First-principles data

According to r²SCAN, a Zn atom (bonded to 4 O; 3.87 Å from the defect) at an O vacancy (charge +2; the missing O was bonded to 1 In, 1 Ga and 1 Zn; nearest metals Ga at 1.8 Å, Zn at 2.1 Å, In at 2.4 Å, Zn at 3.3 Å and In at 3.4 Å) in amorphous InGaZnO_x (In/Ga/Zn molar ratio 5/1/3) (remark: not checked against measurements; a learned potential made the glass; without the cell's charged background, about 0.2 eV higher per unit of positive charge; with the core hole its sign may differ) has an initial-state ΔBE(Zn 1s) vs. the Zn mean in the defect-free film of 0.20 eV and an initial-state Zn 1s core-level binding energy shift relative to the same atom in the defect-free structure of 0.09 eV.